Task: estimate the r2SCAN+rVV10 result for the reaction Si-O + H2O → Si-OH + H-O of one molecule with one Si-O bond in borophosphosilicate glass (BPSG) with 3 B and 2 P atoms per 14 Si atoms (Si28B6P4O75 cell) (one bond chosen as representative, 1.62 Å long, coordination 4 O at the attacked Si and 2 Si at the leaving O, angle at that O 143°) (remark: not checked against measurements; the glass is a bond-switching model).
Answer: ΔE(free molecule + empty glass → pre-reaction complex) -0.34 eV